First-principles data

| Crystal | Functional | Remark | Longest Ta-C bond length within the adsorbate [Å] | Longest C-C bond length within the adsorbate [Å] | Longest C-O bond length within the adsorbate [Å] |
|---|---|---|---|---|---|
| Ta(cyclo[CCHCHCHCH])(CO)4 adsorbed on Si-terminated TaSi2(10-12) | rev-vdW-DF2 | the surface itself rearranges | 2.47 | 1.45 | 1.37 |